Simulation summary

1. B1 Cr3 O6 (Pnma): r2SCAN+U formation energy per atom -2.44 eV/atom
2. Ca3 Sb1 (I4/mmm): r²SCAN magnetization M 0.00 μ_B/atom
3. CuAlTe2 (I-42d): r2SCAN+rVV10 theoretical bandgap energy 1.70 eV; vs experimental value: band gap = 2.06 eV (approximate)
4. Cd1 Po1 (P6_3mc): r²SCAN magnetization M 0.00 μ_B/atom
5. Co1 Mn3 Pd2 (P4/mmm): r²SCAN ρ 8.65 g/cc, energy above the convex hull of competing phases 63 meV per atom, cohesive energy of the solid 4.13 eV/atom, electronic DOS g(EF) 0.21 per eV per atom
6. C2 N3 Ti8 (C2/m): r²SCAN atomic volume 11.8 Å³ per atom
7. O8 S1 Sc2 Se2 Zr4 (P3m1): HSE06 theoretical smallest valence-to-conduction band separation at the same k-point 2.21 eV, theoretical energy gap including spin-orbit interaction 1.69 eV
8. YZr2NbO8 (Fmm2): r²SCAN ρ 5.76 g/cc, cohesive energy of the solid 7.29 eV/atom
9. Bi2MnSnS6 (R3): r2SCAN+rVV10 magnetization M 0.00 μ_B/atom
10. Ce1 Ge2 Ti1 (P2_1/m): r²SCAN ρ 6.53 g/cc, energy above the convex hull of competing phases 78 meV per atom, cohesive energy of the solid 4.82 eV/atom, electronic DOS g(EF) 0.46 per eV per atom
11. Tl2Re3Cl18 (P1): r2SCAN+rVV10 shear modulus of elasticity 8 GPa, tensile modulus 20 GPa
12. Ca1 Ge8 (P6_3mc): r²SCAN theoretical bandgap energy 0.00 eV